Computed values

Crystal	Symmetry	Case	Theory	Remark	Result
MoRhCo2	#156	-	DFT (LDA)	-	N(E) within ~0.2 eV of E_F 1.192 states/eV per atom; average electron speed at the Fermi level 2.967 10⁵ m/s; near-E_F spin polarization -18.52 %; maximum atom-resolved spin moment 1.606 μ_B
TiTaMo4(1 0 0) surface	#65	film thickness 8.9 Å	hybrid DFT (HSE06)	doubtful	N(E) within ~0.2 eV of E_F 0.643 states/eV per atom
BaMg3	Fm-3m	(110) surface, 16.5 Å film	vdW-DF-cx	-	N(E) within ~0.2 eV of E_F 0.726 states/eV per atom
ScPdAg(0 0 1) surface	#63	film thickness 10.7 Å	MS-B86bl	-	N(E) within ~0.2 eV of E_F 0.561 states/eV per atom